Simulation summary

InSCl (P2₁/m), temperature: 300, bands: hse06, carriers: electrons, doping: 19 by AMSET (r2SCAN's bands fitted to HSE06's, with spin-orbit coupling) → μe (AMSET, 300 K) 54 cm2/V·s, second-best-axis μn at 300 K computed with AMSET 59 cm2/V·s, POP share of the total electron scattering rate at 300 K (pure crystal) 99 %, Fröhlich scattering rate for electrons in the pristine material at 300 K 105.9 per ps, μe (n = 10¹⁹ cm⁻³, 300 K, AMSET) 108 cm2/V·s, electrical conductivity σ calculated with AMSET for 10¹⁹ cm⁻³ electron doping at 300 K 173 S/cm
KZnPS₄ (I4̄) by r2SCAN+rVV10 → pressure coefficient of the mean refractive index 22.75 10⁻³ per GPa, max. stress optical coefficient (SOC) 20.39 per TPa, maximum acousto-optical figure of merit n⁶p²/(ρv³) for longitudinal sound waves 19.98 10⁻¹⁵ s³/kg, largest Brillouin scattering figure of merit n⁷p²/ρv 681 10⁻⁹ m² s/kg
barium manganese sulfide (Ba₂MnS₃) (Pnma) by r2SCAN+rVV10 → enthalpy of formation -2.0 eV atom⁻¹
Pd3Tl2Bi (P6/mmm) by DFT-r2SCAN → enthalpy of formation -0.2 eV atom⁻¹
WC-type zirconium monotelluride by r2SCAN+D4 → enthalpy of formation -1.1 eV atom⁻¹
Mg₂Ni₃Si Laves phase by DFT-PBEsol → resistivity of a square wire of width 8 nm at 300 K 17.1 μΩ·cm
cadmium indium telluride (Cd₇In₂Te₁₀) (C2) by r2SCAN+rVV10 → minimum eigenvalue of the hole effective-mass tensor 0.71 m_0, hole effective mass in the heaviest direction 0.75 m_0, hole density-of-states effective mass 2.25 m_0, energy separation between the highest and second-highest valence bands at the VBM k-point 0.00 eV, minimum VB1–VB2 splitting over states near the VBM 0.00 eV, energy separation between the VBM and the opposite-spin valence band edge 0.00 eV
cesium manganese bromide (CsMnBr₄) (P4/mbm) by r2SCAN+U+rVV10 → volume 36 Å3/atom
MgZrO₃ (magnesium zirconium trioxide) (R3c) by r2SCAN+rVV10 → crystallographic density Dx 4.76 g cm⁻³, decomposition energy ΔEd (compound minus competing phases) 55 meV per atom, cohesive energy (E_coh) 6.70 eV atom⁻¹
GaAl₂AsSe₃ (Cm) by DFT-HSE06 → computed band gap Eg 1.7 eV
NbPdAu (Imm2) by DFT-PBEsol → enthalpy of formation -0.4 eV atom⁻¹
CsAsO₂ (caesium metaarsenite) (I4̄) by DFT-HSE06 → computed band gap Eg 4.7 eV